* monoclinic Sn₆Au₂NiPd(010) surface [P2₁/c], film 6.4 angstroms in thickness: r2SCAN+rVV10 work function 4.40 eV
* FePt4Ni4 [I4/mmm], (100) surface, 7.8 Å film: mBEEF work function 4.83 eV
* In₃Au₂, slab cut parallel to the (0001) plane, ~13 Å thick, outermost In replaced by Sn: r2SCAN work function 4.06 eV
* Ta5Pt [Cmmm], (010) surface, 6.7 Å film: r2SCAN+D3(BJ)-ATM work function 4.70 eV
* TiNb [P4/nmm], (001) surface, 19.3 Å film: r2SCAN+rVV10 work function 3.44 eV
* La3Ru2Cu4 [C2/m], (010) surface, 6.3 Å film: PBEsol work function 3.57 eV
* NbSe₂I₂, neutral niobium vacancy defect (VNb) in a sheet, simulation box of 30 atoms: r2SCAN work function 5.29 eV
* rhombohedral BiY₄Mg₃(112̄0) surface [R3̄m], film 10.6 angstroms in thickness: WC work function 3.03 eV
* TiPo [P63/mmc], (11-20) surface, 5.6 Å film: r2SCAN+D3(BJ)+SOC work function 3.84 eV
* orthorhombic In₂RuMg(110) surface [Cmcm], film 9.7 angstroms in thickness: r2SCAN+rVV10 work function 3.73 eV
* hexagonal AlAuCa(101̄0) surface [P6̄2m], film 6.2 angstroms in thickness: SOGGA work function 2.75 eV
* tetragonal In₅PAs₄(100) surface [I4/mmm], film 7.9 angstroms in thickness: r2SCAN work function 4.87 eV
* orthorhombic TlSbO₄(100) surface [Cmmm], film 10.3 angstroms in thickness: PBEsol (remark: doubtful) work function 7.00 eV
* PtGdSi, slab cut parallel to the (110) plane, ~7 Å thick, outermost Pt replaced by Pd: HSE06 work function 3.75 eV
* hexagonal IrCr(112̄0) surface [P6̄m2], film 9.3 angstroms in thickness: TM work function 4.69 eV
* Pd₂Sc₃Mg, slab cut parallel to the (110) plane, ~12 Å thick, outermost Mg replaced by Cd: r2SCAN work function 3.60 eV
* orthorhombic Ga₂ZnSr(001) surface [Cmcm], film 6.7 angstroms in thickness: r2SCAN+SOC work function 2.50 eV
* Ga₂Pd₂PtRh, slab cut parallel to the (110) plane, thickness: approx. 7 Å, indexing: ordered cell, substitution: Al for outermost Ga: SG4 work function 4.58 eV
* USeTe [Pnma], (110) surface, 5.5 Å film: PBEsol work function 4.79 eV
* tetragonal In₃Sc₂Sr(101) surface [P4/mmm], film 13.8 angstroms in thickness: LDA work function 2.96 eV
* rhombohedral TiZr₃Te₈ [R3̄m], isolated sheet, layer count 3: HSE06+D3(BJ) work function 4.95 eV
* hexagonal Al₂GaLa₂Ge(112̄0) surface [P6̄m2], film 8.6 angstroms in thickness: PBEsol work function 3.86 eV
* GaAg₂Y₈, slab cut parallel to the (100) plane, thickness t ≈ 8 Å (ordered-cell indices): r2SCAN work function 3.23 eV
* tetragonal CuHf₃(110) surface [P4/mmm], film 8.8 angstroms in thickness: rVV10 work function 4.27 eV
* rhombohedral NiCoMo₂Si₂(112̄0) surface [R3m], film 5.8 angstroms in thickness: HSE06 work function 4.45 eV
* MoNi2 [I4/mmm], (001) surface, 21.5 Å film: r2SCAN work function 4.16 eV
* orthorhombic Se(100) surface [Cmcm], film 12.4 angstroms in thickness: PBEsol (remark: doubtful) work function 4.73 eV; vs experiment: Se (grey, P3121): work function 5.9 eV
* tetragonal CuAu(101) surface [I4₁/amd], film 10.3 angstroms in thickness: HSEsol+SOC work function 4.67 eV
* tetragonal Cu₂BaSb₂(100) surface [P4/nmm], film 6.9 angstroms in thickness: LDA work function 4.09 eV
* VTi₂WC₄, slab cut parallel to the (112̄0) plane, ~8 Å thick, outermost Ti replaced by Nb: HSE06 work function 4.19 eV
* Co3CuAl4 [P2/m], (110) surface, 4.6 Å film: r2SCAN+rVV10 work function 4.64 eV
* orthorhombic Ir₃Cr(001) surface [Pmmn], film 9.3 angstroms in thickness: HSE06 work function 5.19 eV